DFT-r2SCAN run on monoclinic Co1 La2 Sn2 [C2/m] finished: occupation n_5s per Sn atom = 1.4, band center ε_5s − EF of occupied Sn states = -7.33 eV, occupation n_5p per Sn atom = 2.9, band center ε_5p − EF of occupied Sn states = -2.04 eV
DFT-r2SCAN run on rhombohedral Ir1 Mg6 Zn12 [R-3] finished: occupation n_5d per Ir atom = 8.7, band center ε_5d − EF of occupied Ir states = -2.92 eV, occupation n_3d per Zn atom = 10, band center ε_3d − EF of occupied Zn states = -7.68 eV